Calculated properties

Compound & Method & Result \\
\hline
monolayer Al/V(110) surface with adsorbed oxygen & HSE06 & oxygen adsorption energy (θ = 1/4 ML) -4.23 eV; differential O adsorption energy from 1/4 to 1/2 ML -4.14 eV; differential O adsorption energy from 1/2 to 1 ML -4.58 eV; work function shift at 1/4 ML coverage 0.27 eV \\
Ga for Si in plane 5 (site 1, with 4 Si as neighbours) at a contact of amorphous Ti0.50Si0.50 on Si, sample 1 & a tunnelling model on HSE06 (unrelaxed) & log10(contact resistivity in ohm-cm²) -9.23 \\
C hopping along Si⁰-Si³⁺-O at a Si(110)/SiO2 interface, model A (entry 1: Si-Si 2.33 Å, Si-O-Si 125°) at +4.0% strain & PET-MAD (a learned potential) & formation energy referenced to the atom in crystalline Si 0.707 eV; final-state energy relative to the initial state of the hop 1.97 eV \\
monolayer Ti/Tc(0001) surface with adsorbed oxygen & PET-MAD (a learned potential) & oxygen adsorption energy (θ = 1/4 ML) -6.46 eV; differential O adsorption energy from 1/4 to 1/2 ML -6.47 eV; differential O adsorption energy from 1/2 to 1 ML -5.78 eV; perpendicular stretch frequency ν$_{⊥}$ of O adatoms at 1/4 ML 522 1/cm \\